Calculated properties

niobium molybdenum chromium nitride NbMoCr2N2 [P4mm], (110) face, 4.2 Å film by PBEsol (remark: doubtful: it includes the strain energy of another functional's geometry) -> surface formation energy 2.11 J m-2
rutile VO2 [P42/mnm], (001) surface, 5.6 Å film by WC -> magnetic moment per atom 0.33 Bohr magnetons per atom